Computed values

We ran r²SCAN on Hf5GaSn3 (P63/mcm) and found that its rms displacement along one axis at 298 K (Hf) is 0.072 Å, its rms displacement along one axis at 298 K (Ga) is 0.075 Å and its rms displacement along one axis at 298 K (Sn) is 0.073 Å.
When MnFeSe2 (P-4m2) is calculated with r2SCAN+rVV10, the rms displacement along one axis at 298 K (Mn) is 0.122 Å, the rms displacement along one axis at 298 K (Fe) is 0.120 Å and the rms displacement along one axis at 298 K (Se) is 0.120 Å.
We ran r2SCAN+rVV10 on BaSb (P-6m2) and found that its rms displacement along one axis at 298 K (Ba) is 0.115 Å and its rms displacement along one axis at 298 K (Sb) is 0.117 Å.
We ran r²SCAN on Ba3Te2O9 (R-3c) and found that its rms displacement along one axis at 298 K (Ba) is 0.114 Å, its rms displacement along one axis at 298 K (Te) is 0.095 Å and its rms displacement along one axis at 298 K (O) is 0.115 Å.
We ran r²SCAN on TiMnRhGe (F-43m) and found that its rms displacement along one axis at 298 K (Ti) is 0.059 Å, its rms displacement along one axis at 298 K (Mn) is 0.058 Å, its rms displacement along one axis at 298 K (Rh) is 0.057 Å and its rms displacement along one axis at 298 K (Ge) is 0.062 Å.
When Ba2SrBi2 (Cmc21) is calculated with r2SCAN+rVV10, the rms displacement along one axis at 298 K (Ba) is 0.159 Å, the rms displacement along one axis at 298 K (Sr) is 0.141 Å and the rms displacement along one axis at 298 K (Bi) is 0.148 Å.
When AgScP2Se6 (P-31c) is calculated with r2SCAN+rVV10, the rms displacement along one axis at 298 K (Ag) is 0.256 Å, the rms displacement along one axis at 298 K (Sc) is 0.115 Å, the rms displacement along one axis at 298 K (P) is 0.105 Å and the rms displacement along one axis at 298 K (Se) is 0.122 Å.
We ran r²SCAN on RbClO4 (Pnma) and found that its rms displacement along one axis at 298 K (Rb) is 0.178 Å, its rms displacement along one axis at 298 K (Cl) is 0.164 Å and its rms displacement along one axis at 298 K (O) is 0.213 Å.